DFT results

- cubic magnesium oxide (MgO) (Fm-3m), copper atom occupying a magnesium lattice site, neutral charge state with 1 unpaired electron: DFT (r2SCAN) Cu-O bond length (2 nearest O atoms) 2.04 Å, Cu–O stretching force constant for the 2 nearest O neighbors 3.3 eV/Å², Cu–O distance (3rd to 6th nearest O atoms) 2.16 Å, spring constant for stretching between copper and the 3rd to 6th closest oxygen atoms 1.5 eV/Å²